We ran Stillinger-Weber (force field) on Hg3Zn2SeTe4 (Imm2) and found that its lowest q = 0 optical phonon frequency ν_opt (minus sign if imaginary) is 32.68 cm⁻¹.

We ran MACE-MPA-0 (machine-learned potential) on In3P2As (Cc) and found that its lowest q = 0 optical phonon frequency ν_opt (minus sign if imaginary) is 54.74 cm⁻¹.

We ran PBEsol on Cs4PtO4 (C2/m) and found that its lowest q = 0 optical phonon frequency ν_opt (minus sign if imaginary) is 53.64 cm⁻¹.

When Fe4Ge (I4/m) is calculated with PBEsol, the lowest q = 0 optical phonon frequency ν_opt (minus sign if imaginary) is 185.9 cm⁻¹.

When Pd2ZnIn2 (P4/mbm) is calculated with PET-OMAD-S (machine-learned potential) (remark: doubtful: it relaxed to a cell whose proportions differ from the given one's by over 8%), the lowest q = 0 optical phonon frequency ν_opt (minus sign if imaginary) is 34.25 cm⁻¹.

When Ti2VC (P63/mmc) is calculated with PBEsol, the lowest q = 0 optical phonon frequency ν_opt (minus sign if imaginary) is 41.86 cm⁻¹.

When Ca4Pt3 (R-3m) is calculated with MACE-MPA-0 (machine-learned potential), the lowest q = 0 optical phonon frequency ν_opt (minus sign if imaginary) is 53.29 cm⁻¹.

When La4ZnAl2 (R-3m) is calculated with PET-OMAD-S (machine-learned potential), the lowest q = 0 optical phonon frequency ν_opt (minus sign if imaginary) is 31.78 cm⁻¹.

We ran SevenNet-0 (machine-learned potential) on SrMg5Pd2 (Immm) and found that its lowest q = 0 optical phonon frequency ν_opt (minus sign if imaginary) is 69.24 cm⁻¹.

When CaPd2NiGa4 (R-3m) is calculated with PBEsol, the lowest q = 0 optical phonon frequency ν_opt (minus sign if imaginary) is 60.93 cm⁻¹.

We ran SevenNet-l3i5 (machine-learned potential) on MnCo5Zn2 (I4/mmm) and found that its lowest q = 0 optical phonon frequency ν_opt (minus sign if imaginary) is 59.79 cm⁻¹.

We ran PBEsol on Pt3Pd2Zn4 (P-3m1) and found that its lowest q = 0 optical phonon frequency ν_opt (minus sign if imaginary) is 64.10 cm⁻¹.

We ran PET-MAD-S 1.6 (machine-learned potential) on AgInTiS3 (Cmcm) and found that its lowest q = 0 optical phonon frequency ν_opt (minus sign if imaginary) is 20.06 cm⁻¹.

When CsLiHgF6 (P312) is calculated with PET-MAD-S 1.6 (machine-learned potential), the lowest q = 0 optical phonon frequency ν_opt (minus sign if imaginary) is 52.01 cm⁻¹.

We ran PBEsol on Y2RhSn (P21/m) and found that its lowest q = 0 optical phonon frequency ν_opt (minus sign if imaginary) is 61.27 cm⁻¹.

We ran PET-OMAD-S (machine-learned potential) on Sn2Ge3SeTe4 (R3m) and found that its lowest q = 0 optical phonon frequency ν_opt (minus sign if imaginary) is 39.01 cm⁻¹.

When Ca2AuGa (Fm-3m) is calculated with MACE-MPA-0 (machine-learned potential), the lowest q = 0 optical phonon frequency ν_opt (minus sign if imaginary) is 44.45 cm⁻¹.

We ran MACE-MPA-0 (machine-learned potential) on Sc6GeTe5 (C2/m) and found that its lowest q = 0 optical phonon frequency ν_opt (minus sign if imaginary) is 61.08 cm⁻¹.

When GaAl4AsSb4 (R3m) is calculated with PET-OMat-S (machine-learned potential), the lowest q = 0 optical phonon frequency ν_opt (minus sign if imaginary) is 36.02 cm⁻¹.

We ran MACE-MPA-0+D3(BJ) (machine-learned potential) on Ba2HgO2Br2 (C2/m) and found that its lowest q = 0 optical phonon frequency ν_opt (minus sign if imaginary) is 54.36 cm⁻¹.

We ran PBEsol on V3C2 (R-3c) and found that its lowest q = 0 optical phonon frequency ν_opt (minus sign if imaginary) is 176.8 cm⁻¹.

When Ta2Mo9 (P-1) is calculated with PET-MAD-S 1.6 (machine-learned potential), the lowest q = 0 optical phonon frequency ν_opt (minus sign if imaginary) is 95.83 cm⁻¹.

We ran PBEsol on Zn2In3 (P4/mbm) and found that its lowest q = 0 optical phonon frequency ν_opt (minus sign if imaginary) is 42.05 cm⁻¹.

We ran SevenNet-l3i5 (machine-learned potential) on Ru2Co2NiAl5 (R-3m) and found that its lowest q = 0 optical phonon frequency ν_opt (minus sign if imaginary) is 99.30 cm⁻¹.

When HfTiPd4Al2 (P-6m2) is calculated with PET-MAD-S 1.6 (machine-learned potential), the lowest q = 0 optical phonon frequency ν_opt (minus sign if imaginary) is 71.13 cm⁻¹.

We ran PBEsol on YTi2Co3 (P4/mmm) and found that its lowest q = 0 optical phonon frequency ν_opt (minus sign if imaginary) is 81.92 cm⁻¹.

We ran PET-OMat-S (machine-learned potential) on NiAuSn4 (P4/mmm) and found that its lowest q = 0 optical phonon frequency ν_opt (minus sign if imaginary) is 48.07 cm⁻¹.

When Mn4CuAl5 (P4/mmm) is calculated with r2SCAN, the lowest q = 0 optical phonon frequency ν_opt (minus sign if imaginary) is 86.27 cm⁻¹.

We ran PBEsol on BeZnTe2 (I-42d) and found that its lowest q = 0 optical phonon frequency ν_opt (minus sign if imaginary) is 66.05 cm⁻¹.

We ran PBEsol on KAuCl2 (C2/m) and found that its lowest q = 0 optical phonon frequency ν_opt (minus sign if imaginary) is 79.29 cm⁻¹, its average high-frequency dielectric constant is 2.430 and its long-wavelength index of refraction (isotropic average) is 1.559.

When La2Rh (R-3m) is calculated with PBEsol (remark: doubtful: it relaxed to a cell whose proportions differ from the given one's by over 8%), the lowest q = 0 optical phonon frequency ν_opt (minus sign if imaginary) is 73.99 cm⁻¹.

We ran MACE-MPA-0 (machine-learned potential) on SnGeSeTe (Cc) and found that its lowest q = 0 optical phonon frequency ν_opt (minus sign if imaginary) is 43.48 cm⁻¹.